free-standing (010) slab of monoclinic (P21/c) HfO2 with 6 cation layers, 2 O removed per 26 Å² of each surface, with 2 F added in place of each | one-shot HSE06 on r2SCAN+rVV10 orbitals and geometries (remark: this method missed its lab check; the k-mesh can miss a band edge) | bulk-referenced ionization potential (average of the two surfaces) 9.82 eV
a free-standing (010) film of 6 cation layers cut from monoclinic (P21/c) ZrO2, in-plane lattice relaxed, with areas as cut, bare | r2SCAN+rVV10 (remark: not checked against measurements; the k-mesh can miss a band edge) | ionisation energy I (mean of top and bottom faces) 8.21 eV | E_vac − E_CBM averaged over both faces 4.17 eV | calculated energy band gap (counting any surface states) 4.0 eV
free-standing (011) slab of polar orthorhombic (Pca21) Hf0.5Zr0.5O2 with 8 cation layers, polar axis c, Hf and Zr in alternate planes, at -3% biaxial strain, with 1 × (OH⁻ added on the positive face and H⁺ added on the negative face) per 35 Å² cell | r2SCAN+rVV10 (remark: the same calculation in HSE06 missed its lab check; sensitive to the arrangement of H; the k-mesh can miss a band edge) | ionization energy from the bulk VBM at the positive polar surface 7.14 eV | ionisation energy from the bulk band edge (polarisation's negative face) 6.23 eV